Calculations on silicon at the Σ5 (210)[001] symmetric tilt grain boundary in bcc tungsten (one solute per 0.90 nm² of boundary area) with r²SCAN (remark: this method missed its lab check) yield a lowest segregation energy, referenced to a substitutional site in bulk W (negative values favour segregation) of -2.30 eV.